Simulation summary

gaseous Ga(Me-amd), name: (N,N'-dimethylacetamidinato)gallium / ωB97M-V//ωB97X-D3(BJ) (remark: the ion is at best metastable) / weight of Ga-centered 4p orbitals in the rearranged anion's excess-electron orbital 95 % / root-mean-square (RMS) radius of the attached electron's orbital in the structurally rearranged anion 2.8 angstrom